Calculations on BaSrIrBiO6 [P1] with DFT-LDA (remark: doubtful: it includes the strain energy of another functional's geometry) yield a mixing enthalpy with respect to P-1 Ba2IrBiO6 and P-1 Sr2IrBiO6 of 7.946 meV atom⁻¹.